First-principles data

r²SCAN+rVV10 run on C20H12ClFO2S in P-1 finished: mean Bader basin volume (C) = 10.6 Å³, mean Bader basin volume (H) = 6.2 Å³, mean Bader basin volume (O) = 16.5 Å³, mean Bader basin volume (S) = 15.6 Å³, mean Bader basin volume (Cl) = 28.6 Å³, mean Bader basin volume (F) = 16.4 Å³